Task: estimate the PET-OMat-S+D3(BJ) (machine-learned potential) result for a sheet of Ga2SeS.
Answer: mean in-plane Young's modulus of the sheet 72.09 N/m

Task: estimate the rev-vdW-DF2 result for a two-dimensional crystal of GeSb2SeTe3.
Answer: mean in-plane Young's modulus of the sheet 75.14 N/m

Task: estimate the DFT (PBEsol) result for a two-dimensional crystal of Sn2SSe.
Answer: mean in-plane Young's modulus of the sheet 37.92 N/m

Task: estimate the DFT (PBEsol) result for a two-dimensional crystal of SnS2.
Answer: mean in-plane Young's modulus of the sheet 70.47 N/m

Task: estimate the PET-OMat-S (machine-learned potential) result for a two-dimensional crystal of Si.
Answer: mean in-plane Young's modulus of the sheet 66.29 N/m

Q: What does DFT (PBE) give for a two-dimensional crystal of GaSe?
A: The mean in-plane Young's modulus of the sheet is 66.33 N/m.

Q: What does PBE+D4 give for a two-dimensional crystal of As?
A: The mean in-plane Young's modulus of the sheet is 37.46 N/m.

Q: What does DFT (PBEsol) give for a sheet of SnSSe?
A: The mean in-plane Young's modulus of the sheet is 64.68 N/m.

Task: estimate the SevenNet-l3i5 (machine-learned potential) result for a two-dimensional crystal of GaS.
Answer: mean in-plane Young's modulus of the sheet 58.80 N/m

Task: estimate the r2SCAN meta-GGA result for a two-dimensional crystal of WS2.
Answer: mean in-plane Young's modulus of the sheet 148.2 N/m

Q: What does DFT (PBE) give for a two-dimensional crystal of WMoSe4?
A: The mean in-plane Young's modulus of the sheet is 109.3 N/m.